DFT results

ωB97X-D3(BJ) gives the gas-phase ligand exchange Ga(C2H5)2(CH3) + Al(CH3)3 → Ga(C2H5)(CH3)2 + Al(C2H5)(CH3)2 a Ga-C distance (new bond in the first product) of 1.97 Å, a Ga-C Mayer bond order (new bond in the first product) of 1.05, a Hirshfeld charge on the Ga in the first product of 0.51 e, a Al-C distance (new bond in the second product) of 1.96 Å, a Al-C Mayer bond order (new bond in the second product) of 1.01 and a Hirshfeld charge on the Al in the second product of 0.58 e.